Crystal & Symmetry & System & Theory & Remark & Surface formation energy [J m-2] \\
\hline
monoclinic In$_2$Te(110) & C2/m & t$_{film}$ = 8.2 Å & PBEsol & - & 0.3 \\
monoclinic ScBiS$_3$(100) & P2$_1$/m & t$_{film}$ = 6.1 Å & PET-OMat-S (machine-learned potential) & - & 0.3 \\
orthorhombic Mg$_8$Au$_3$Bi$_2$(010) & Cmmm & t$_{film}$ = 21.9 Å & r2SCAN & - & 0.6 \\
monoclinic AgPb$_2$ClBr$_4$(100) & C2/m & t$_{film}$ = 5.9 Å & PBEsol+D3(BJ) & doubtful: it includes the strain energy of another functional's geometry & 0.5 \\
TiTa2W2Mo4 & C2/m & (001) surface, 13.4 Å film & HSE06 & doubtful: it includes the strain energy of another functional's geometry & 3.0 \\
tetragonal In$_2$AlTe$_4$(101) & I$\bar{4}$2m & t$_{film}$ = 11.3 Å & HSE06 & doubtful: it includes the strain energy of another functional's geometry & 0.2 \\
tetragonal CaSc$_4$Ga$_5$(110) & P4/mmm & t$_{film}$ = 9.5 Å & r²SCAN+D3(BJ) & - & 1.3 \\
ScTi2N2 & Immm & (010) surface, 8.2 Å film & PBEsol & - & 1.9 \\
rhombohedral Ir$_4$Ni(10$\bar{1}$1) & R$\bar{3}$m & t$_{film}$ = 9.3 Å & r²SCAN+rVV10 & - & 3.4 \\
MgVGe & P4/nmm & (100) surface, 5.7 Å film & MACE-MPA-0 (machine-learned potential) & - & 1.3 \\
Li2O & P42/mnm & (001) surface, 18.4 Å film & rigid-ion Morse (force field) & - & 1.0 \\
monoclinic Ag$_2$Zn$_2$TeO$_6$(010) & C2/m & t$_{film}$ = 4.6 Å & r²SCAN+D3(BJ) & - & 0.9 \\
tetragonal CaLa$_2$ThN$_4$(100) & I4/mmm & t$_{film}$ = 5.1 Å & HSE06 & - & 0.6 \\
trigonal Mg$_2$HgZnTe$_4$(11$\bar{2}$0) & P3m1 & t$_{film}$ = 6.7 Å & PBEsol & - & 0.3 \\
CoPtCu4 & P-3m1 & (10-10) surface, 4.5 Å film & EAM (force field) & - & 2.0 \\
orthorhombic Cd$_4$ZnS$_4$Se(010) & Imm2 & t$_{film}$ = 8.1 Å & PET-OMat-S (machine-learned potential) & - & 0.3 \\
K4OBr2 & I4/mmm & (100) surface, 5.1 Å film & PBEsol & - & 0.2 \\
tetragonal Ta$_3$Mo$_4$(001) & I4/mmm & t$_{film}$ = 11.2 Å & EAM (force field) & - & 2.3 \\
monoclinic Fe$_3$Ni$_8$(110) & C2/m & t$_{film}$ = 9.5 Å & HSE12s & doubtful: it includes the strain energy of another functional's geometry & 1.3 \\
hexagonal Fe$_3$As(0001) & P6$_3$/mmc & t$_{film}$ = 10.5 Å & r²SCAN+rVV10 & doubtful: it includes the strain energy of another functional's geometry & 1.6 \\
Co4PdAl5 & P4/mmm & (101) surface, 5.5 Å film & PBEsol & - & 2.7 \\
orthorhombic Y$_6$Ru$_5$Ag(001) & Immm & t$_{film}$ = 14.3 Å & HSE06 & doubtful: it includes the strain energy of another functional's geometry & 1.8 \\
tetragonal Hf$_2$Ni$_2$Sn(100) & P4$_2$/mnm & t$_{film}$ = 14.0 Å & HISS & doubtful: it includes the strain energy of another functional's geometry & 2.2 \\
KRhSe2 & P-3m1 & (11-20) surface, 9.6 Å film & r2SCAN & - & 0.7 \\
hexagonal Hf$_4$AuC$_2$P(11$\bar{2}$0) & P$\bar{6}$m2 & t$_{film}$ = 6.6 Å & PET-OMAD-S (machine-learned potential) & - & 2.3 \\
tetragonal Pd$_4$Cu$_5$(110) & I4/mmm & t$_{film}$ = 17.0 Å & MEAM (force field) & - & 1.4 \\
TaNb2VC2 & P3m1 & (11-20) surface, 4.6 Å film & MACE-MPA-0 (machine-learned potential) & - & 2.9 \\
tetragonal Cr$_8$N(100) & P4$_2$/mnm & t$_{film}$ = 12.4 Å & SevenNet-l3i5 (machine-learned potential) & - & 3.1 \\
monoclinic PtPdZn$_4$(100) & C2/m & t$_{film}$ = 4.1 Å & PET-OMat-S (machine-learned potential) & - & 0.9 \\
orthorhombic CaPtAl$_4$(110) & Cmcm & t$_{film}$ = 4.0 Å & HSE06 & doubtful: it includes the strain energy of another functional's geometry & 1.3 \\
rhombohedral FePt$_2$Ni$_2$(11$\bar{2}$0) & R3m & t$_{film}$ = 6.6 Å & r2SCAN & - & 2.1 \\
orthorhombic Mo$_6$Ag(010) & Fmmm & t$_{film}$ = 8.8 Å & EAM (force field) & - & 1.9 \\